At the GGA-PBEsol level, monoclinic tantalum titanium carbide (Ta₅Ti₃C₄) (#8) (remark: doubtful: the cell and its end members may not have kept one structure) shows an energy of mixing from Ti2C and Ta2C in the P-3m1 structure of 5.773 meV/atom.